{"compound": "Fe₃GaN₄", "space_group": "P-43m", "method": "r²SCAN", "volume [Å³ per atom]": 10.0}
{"compound": "As₂Ba₈Hg₃P₆Zn", "space_group": "P1", "method": "PBEsol", "energy of mixing from Ba4Hg2AsP3 and Ba4Zn2AsP3 in the P1 structure [meV/atom]": 1.463}
{"compound": "Nb5Cr", "space_group": "Cmmm", "system": "(010) surface, 20.0 Å film", "method": "HSE12s", "theoretical band gap [eV]": 0.00}
{"compound": "C₂IrTa₄", "space_group": "P2₁/m", "system": "neutral Ta vacancy (15-fold site), 28-atom cell, chemical potentials of the pure elements", "method": "PBEsol", "formation energy [eV]": 3.89}
{"compound": "Pt₂ScZn", "space_group": "P4/mmm", "method": "PET-OMAD-S (machine-learned potential)", "remark": "without LO-TO splitting", "highest zone-center phonon frequency [cm⁻¹]": 290}
{"compound": "SrBi2O6", "space_group": "P-31m", "system": "(11-20) surface, 11.2 Å film", "method": "r²SCAN", "electron affinity [eV]": 6.02}
{"compound": "Cd₄Se₅Sn", "space_group": "I4/mmm", "method": "HSE06", "remark": "doubtful: it includes the strain energy of another functional's geometry", "formation energy [eV per atom]": -0.56}
{"compound": "Na2PdSe2", "space_group": "Cmc21", "system": "(100) surface, 7.4 Å film", "method": "LDA", "ionization potential [eV]": 3.98}
{"compound": "permingeatite (Cu₃SbSe₄)", "system": "Ag-for-Cu substitution (site 1 of 2), on 1 of 12 sublattice sites", "method": "HISS", "density of states within about 0.4 eV of the Fermi level [states/eV per atom]": 0.052}
{"compound": "Al₃PdTa₂", "space_group": "P6₃/mmc", "method": "EAM (force field)", "remark": "doubtful: it relaxed to a cell whose proportions differ from the given one's by over 8%; without LO-TO splitting", "highest zone-center phonon frequency [cm⁻¹]": 425}
{"compound": "Co₇Ir₅", "space_group": "Pmm2", "system": "neutral Ir vacancy (site 1 of 5), 48-atom simulation cell", "method": "r²SCAN", "mean outward shift of the defect site's first shell of neighbours [Å]": -0.067, "largest shift of a host atom [Å]": 0.101}
{"compound": "TaW₂", "space_group": "P6₃/mmc", "method": "BLYP", "density of states within about 0.4 eV of the Fermi level [states/eV per atom]": 0.869}